Ru(0001)-(2×2) with 0.25 ML of O in hcp sites, intact adsorbed Ru(EtCp)2, coverage 0.99 per nm² / r2SCAN on r2SCAN+rVV10 geometries / Φ (with adsorbate): 3.96 eV
clean Mo(110) surface, reacted Sn(NMe2)4 (split into C4H12N2Sn (on Mo) and 2 × C2H6N (on Mo)), coverage 0.89 per nm² / r2SCAN on r2SCAN+rVV10 geometries (remark: other products may be lower) / Φ (with adsorbate): 3.25 eV
Ir(111) surface with a 1/4 ML (2×2) oxygen overlayer in fcc hollow sites, intact adsorbed H2S, coverage 0.98 per nm² / r2SCAN on r2SCAN+rVV10 geometries / Φ (with adsorbate): 5.02 eV